First-principles data

EV93 predicts that Ir2Co5 (space group R-3m) (+2.25% biaxial strain in the (0001) plane) has a density of states within about 0.2 eV of the Fermi level of 1.244 states/eV per atom, a spin polarisation near the Fermi level of -46.17 % and a largest spin moment on one atom of 1.841 μB. DFT-r2SCAN predicts that In3B2SbAs4 (space group Imm2) (-2.4% uniaxial strain along [100]) has a density of states within about 0.2 eV of the Fermi level of 0.122 states/eV per atom and a uniaxial stress, positive in tension of -1.531 GPa. DFT-PBEsol gives Zr5Cd2C3 (space group R-3m) a density of states within about 0.2 eV of the Fermi level of 0.490 states/eV per atom. rMS-RPBEl gives V2TiTa2C5 (space group R3m) (remark: doubtful) a density of states within about 0.2 eV of the Fermi level of 0.330 states/eV per atom. DFT-r2SCAN gives Sc4Co2NiZn (space group R-3m) (+4.5% uniaxial strain along [1-100]) a density of states within about 0.2 eV of the Fermi level of 0.675 states/eV per atom, an energy relative to the unstrained cell of 11.95 meV/atom and a uniaxial stress, positive in tension of 5.283 GPa. DFT-r2SCAN predicts that BaLiSi (space group P63/mmc) (remark: doubtful: it relaxed to a cell whose proportions differ from the given one's by over 8%) has a density of states within about 0.2 eV of the Fermi level of 1.435 states/eV per atom, a shear modulus (Hill average) of 7.43 GPa, a Young's modulus (Hill average) of 20.48 GPa, an elastic constant C11 of 41.56 GPa, an elastic constant C12 of 26.49 GPa and an elastic constant C13 of 25.77 GPa. N12 predicts that ordered Zr0.5Ti0.5Co (space group Fm-3m) has a density of states within about 0.2 eV of the Fermi level of 1.262 states/eV per atom, a mean Fermi velocity of 2.883 10⁵ m/s, a spin polarisation near the Fermi level of -3.07 %, a shear modulus (Hill average) of 31.97 GPa, a Young's modulus (Hill average) of 89.51 GPa and an elastic constant C11 of 194.7 GPa. DFT-PBEsol gives tantalum monoboride (space group Pnma) a density of states within about 0.2 eV of the Fermi level of 0.189 states/eV per atom, a shear modulus (Hill average) of 226.2 GPa, a Young's modulus (Hill average) of 543.2 GPa, a Poisson's ratio (Hill average) of 0.201, a longitudinal speed of sound in a polycrystal of 6.494 km/s and a transverse speed of sound in a polycrystal of 3.974 km/s. DFT (LDA) gives MgZrNi4 (space group F-43m) a density of states within about 0.2 eV of the Fermi level of 0.559 states/eV per atom. DFT-PBEsol predicts that PtTiGeSi (space group P4mm) has a density of states within about 0.2 eV of the Fermi level of 0.704 states/eV per atom, a mean Fermi velocity of 4.057 10⁵ m/s, a shear modulus (Hill average) of 48.79 GPa, a Young's modulus (Hill average) of 132.7 GPa, an elastic constant C11 of 168.1 GPa and an elastic constant C12 of 151.0 GPa. TM gives W3MoSi2 (space group Fmm2) (on the lattice of Ta3MoSi2) a density of states within about 0.2 eV of the Fermi level of 0.676 states/eV per atom. r2SCAN+D3(BJ) predicts that 1T-NbS2 (space group P-3m1) (-1.5% uniaxial strain along [0001], other dimensions held) has a density of states within about 0.2 eV of the Fermi level of 0.600 states/eV per atom and a mean Fermi velocity of 4.539 10⁵ m/s. DFT-PBEsol gives Mg4ZrAg5 (space group P4/mmm) (-0.5% biaxial strain in the (110) plane) a density of states within about 0.2 eV of the Fermi level of 0.471 states/eV per atom, an energy relative to the unstrained cell of 0.503 meV/atom and a mean in-plane stress, positive in tension of -0.786 GPa. DFT (LDA) gives InMnGe (space group P4/nmm) a density of states within about 0.2 eV of the Fermi level of 0.826 states/eV per atom, a spin polarisation near the Fermi level of -32.82 % and a largest spin moment on one atom of 1.862 μB. DFT-PBEsol gives BeSn2ZnTe4 (space group C2/m) a density of states within about 0.2 eV of the Fermi level of 0.287 states/eV per atom. DFT-HSE06 gives Sr2ZrPt3Sb4 (space group P-4m2) a density of states within about 0.2 eV of the Fermi level of 0.365 states/eV per atom.